We ran PET-MAD-S 1.6 (machine-learned potential) on Cd2Hg3Zn3Te8 (P3m1) and found that its lattice thermal conductivity at 300 K, averaged over x, y and z is 1.603 W/(m K), its κ_lat ⊥ c at 300 K is 1.768 W/(m K), its c-axis lattice thermal conductivity at 300 K is 1.276 W/(m K) and its lattice thermal conductivity (κ_xx + κ_yy + κ_zz)/3 at 300 K with one isotope per element is 1.623 W/(m K). When NiBi2 (C2/m) (+1.6% uniaxial strain along [001]) is calculated with HISS, the mean atomic volume is 23.5 A^3/atom. When Pd4SiGe (Imma, No. 74) is calculated with r²SCAN, the softest optical mode frequency at q = 0 (negative if unstable) is 12.89 1/cm. We ran r2SCAN+rVV10 on CoAl5 (I4/mcm, No. 140) and found that its formation enthalpy is -0.23 eV/atom.